Simulation summary

Compound	Symmetry	System	Theory	Remark	Result
Li2CuAs	#63	-	r²SCAN	-	G_Hill 29.42 GPa; VRH-averaged elastic modulus E 71.87 GPa; ν (Hill average) 0.222; aggregate compressional wave velocity V_P 4.553 km/s; transverse wave speed c_T in a polycrystalline solid 2.723 km/s; Debye temperature from elastic constants 356.5 K
Ta4Pt	#87	Ni replacing Pt, 1 out of 5	MS1	-	density of electronic states g(E) within roughly 0.4 eV on either side of the Fermi level 0.793 states/eV per atom
ZrReSe4	-	Bi replacing Re in a sheet, 1 out of 6	r2SCAN+D3(BJ)-ATM	-	substitution energy E_sub 0.09 eV
DySe	Fm-3m	-	r²SCAN	-	magnetic moment 2.21 μ_B/atom
PdAuIn4(101) surface	#123	11.1-Å-thick slab	HSE06	doubtful: it includes the strain energy of another functional's geometry	surface energy per unit area 0.77 J/m^2
ordered Hf0.5Zr0.5NbS4	#12	-	r2SCAN+D3(BJ)	-	density of electronic states g(E) within roughly 0.4 eV on either side of the Fermi level 0.351 states/eV per atom
ordered GeS0.4Se0.2Te0.4	#8	-	PBEsol	-	lattice parameter a 28.78 Å; unit cell dimension b 3.955 Å; length of lattice vector c 4.135 Å; ∠(a, c) of the conventional cell 95.13 °
ordered ZnSe0.25Te0.75	#8	-	BEEF-vdW	-	enthalpy of formation -0.52 eV per atom
Sr4HgPb2(0001) surface	#166	9.2-Å-thick slab	HSE12	-	calculated energy band gap 0.55 eV
PtAl3(100) surface	#62	3.4-Å-thick slab	LDA	-	density of electronic states g(E) within roughly 0.2 eV on either side of the Fermi level 0.456 states/eV per atom
Ga6Te4SeS	-	neutral missing Te atom (site 4 of 4) in a sheet, supercell of 60 atoms	BEEF-vdW	doubtful	E_vac − E_CBM 4.52 eV
Sn2Si7C	R3m	(11-20) surface, 5.8 Å film	r²SCAN	-	mean distance to the closest neighbouring atom 2.234 Å; slab thickness d between the centres of the outermost atoms 4.881 Å; minimum interatomic distance 1.762 Å